Simulation summary

| Compound | Symmetry | System | Method | Remark | Result |
|---|---|---|---|---|---|
| WSTe | No. 51 | nanosheet, 3-layer-thick film | HSE12 | - | ionization potential 5.28 eV |
| NiIr<sub>4</sub> | No. 166 | (10-11)-oriented surface, 4.6 Å thick layer | GGA-PBEsol | - | density of states within about 0.2 eV of the Fermi level 1.740 states/eV per atom |
| HgCd<sub>4</sub>S<sub>3</sub>Se<sub>2</sub> | No. 44 | (100)-oriented surface, 8.4 Å thick layer | PET-MAD-S 1.6 (machine-learned potential) | - | surface energy 0.35 J/m² |
| CdTbRbTe<sub>3</sub> | No. 63 | neutral missing tellurium atom (4-fold site), supercell size: 36 atoms | HSE06 | not the ground state; doubtful: the k-points may have missed a band edge, or a crossing of bands | theoretical widest gap near the Fermi level 2.271 eV; theoretical gap between filled and empty levels 2.271 eV |